Q: What does r²SCAN-L give for TaRh2Al3 in P4/mmm?
A: The cell volume per atom is 14.4 Å³/atom.

Task: estimate the optB86b-vdW result for MoAs in P-6m2 (-2% uniaxial strain along [0001]).
Answer: cell volume per atom 16.1 Å³/atom

Q: What does r²SCAN give for BeZn4Se3Te2 in Imm2?
A: The cell volume per atom is 23.8 Å³/atom.

Q: What does MACE-MPA-0 (machine-learned potential) give for tetragonal ytterbium ruthenium silicide (YbRu2Si2) in I4/mmm?
A: The cell volume per atom is 17.2 Å³/atom.

Task: estimate the LDA result for tetragonal strontium magnesium indium germanide (SrMg2InGe) in I4mm.
Answer: cell volume per atom 24.1 Å³/atom

Q: What does r²SCAN give for orthorhombic intermetallic ScCdSn in Cmcm?
A: The cell volume per atom is 22.4 Å³/atom.

Task: estimate the PBEsol0 result for monoclinic Al8P3As4Sb in Pm.
Answer: cell volume per atom 22.3 Å³/atom

Task: estimate the rVV10 result for orthorhombic Lu2S2BrI in Pmm2.
Answer: cell volume per atom 30.2 Å³/atom